Computed values

1. HfN (Fm-3m), Au migration by the vacancy mechanism, on N's site, paired with a vacancy of N, rich limits set by the pure elements or spontaneous vacancies, ignoring other compounds: PBEsol on r2SCAN geometries (remark: the same calculation in r2SCAN missed its lab check; diffusion in real samples may be far faster) Hf-rich activation energy for diffusion via equilibrium vacancies 3.37 eV, N-rich activation energy for diffusion via equilibrium vacancies 5.26 eV
2. Si₂W (I4/mmm, No. 139), vacancy-mediated migration of Ag, Si-substitutional, in a pair with V_Si, rich limits at Δμi = 0 or zero vacancy formation energy, whichever is reached first, without other compounds: PBEsol on r2SCAN geometries (remark: the same calculation in r2SCAN missed its lab check; may not be converged with the cell's size; diffusion in real samples may be far faster) W-rich activation energy for diffusion via equilibrium vacancies 2.52 eV, Si-rich activation energy for diffusion via equilibrium vacancies 3.19 eV
3. AlRu (Pm-3m, No. 221), vacancy-mediated migration of Cu, Ru-substitutional, in a pair with V_Ru, rich limits at Δμi = 0 or zero vacancy formation energy, whichever is reached first, without other compounds: optB86b-vdW on r2SCAN geometries (remark: the same calculation in r2SCAN missed its lab check; an upper bound; diffusion in real samples may be far faster) Ru-rich activation energy for diffusion via equilibrium vacancies 3.82 eV, Al-rich activation energy for diffusion via equilibrium vacancies 2.56 eV
4. Rh (Fm-3m, No. 225), vacancy-mediated migration of Hf, Rh-site substitutional–vacancy pair, vacancy also on the Rh site: RPBE on r2SCAN geometries (remark: the same calculation in r2SCAN missed its lab check on differences between solutes) diffusion activation energy at the equilibrium vacancy concentration 3.29 eV, activation energy of diffusion at a fixed vacancy concentration 1.53 eV